formula  symmetry  system  theory  remark  result
atomic Mo on Mo3Si(110), Si termination, precovered by 5.9 Si per nm²  -  cell cross-section 1.35 nm^2  rev-vdW-DF2  this method missed its lab check on clean surfaces; the surface itself rearranges  formation energy with respect to Mo(s) 0.62 eV; change in adsorption energy relative to the clean surface (positive = weaker binding) -0.57 eV
gaseous ZnEtF  -  name: ethylfluorozinc  binary-encounter-Bethe (BEB) theory on G0W0 levels//ωB97X-D3(BJ)  not checked against measurements  Maxwellian electron-impact ionization rate coefficient at T_e = 2 eV 1.3e-16 m³/s; Maxwellian electron-impact ionization rate coefficient at T_e = 3 eV 1.3e-15 m³/s; Maxwellian electron-impact ionization rate coefficient at T_e = 5 eV 9.8e-15 m³/s; Maxwellian electron-impact ionization rate coefficient at T_e = 10 eV 5.8e-14 m³/s
AlP (F-43m) with Mg on 6.25% of the Al sites (1.5×10²¹ cm⁻³)  -  periodic array of neutral dopants, at the undoped r2SCAN lattice, no spin-orbit coupling  r2SCAN  the same calculation in HSE06 missed its lab check  theoretical change in E_g with doping (host-like valence edge to host-like conduction edge) -0.029 eV
protonolysis reaction SiCl(OH)3(g) + H2O(g) → Si(OH)4(g) + HCl(g)  -  -  ωB97M-V//ωB97X-D3(BJ)  -  Eckart tunnelling factor κ at 100 °C for the highest TS 1; Eckart tunnelling factor κ at 200 °C for the highest TS 1; Eckart tunnelling factor κ at 300 °C for the highest TS 1; Eckart tunnelling factor κ at 400 °C for the highest TS 1
MeCpPtMe3/Ta(110) (clean surface)  -  coverage 0.81 per nm², reacted: split into PtC8H13 (on Ta) and CH3 (on Ta), 4 Pt-C bonds opened  vdW-DF2  the same calculation in r2SCAN+rVV10 missed its lab check; other products may be lower  adsorption energy with surface reaction, referenced to the gas-phase molecule (exothermic negative) -3.06 eV
sapphire (aluminum(III) oxide)  -  Fe at an interstitial site (Fe(i)), charge +2, atom: Al with 6 O at 1.83 to 1.98 Å and 1 Fe at 2.22 Å, 2.2 Å from the defect  HSE06 ΔSCF on r2SCAN geometries  such values missed their lab check, which had only other elements; the ground state's spin is unsure  ΔBE(Al 2p) vs. defect-free bulk 0.89 eV
monoclinic hafnium(IV) oxide  P21/c  In incorporated on the Hf sublattice neighboring Nb incorporated on the Hf sublattice (In(Hf)–Nb(Hf)), spin state with total moment 1 μB for defect charge +1 and 0 μB for defect charge 0  HISS  the host also self-traps holes; from an extrapolated curve; such barriers missed their lab check, and real ones can be far lower  hole capture barrier E_b (classical, CCD, initial charge state q = 0) 0.04 eV; Marcus barrier height for hole trapping at the defect with charge 0 0.04 eV
reaction SiH3CH3* → SiH2CH3* + H* on Si-terminated IrSi(011) (axes b < a < c) precovered with 4.4 PF3 per nm²  -  cell cross-section 1.57 nm^2  r2SCAN+rVV10//rev-vdW-DF2  the same calculation in rev-vdW-DF2 missed its lab check on clean surfaces' barriers; the clean surface's value is doubtful  ΔE_TS relative to the clean surface (gas-phase reference for both) 0.19 eV